At the SevenNet-l3i5 (machine-learned potential) level, Ga2MgO6Zn2 in R3m shows an average volume per atom of 12 Å3/atom. According to r²SCAN+SOC, CuLaSi3 in Fmm2 has an electronic density of states near the Fermi level (within about 0.4 eV) of 0.361 states/eV per atom.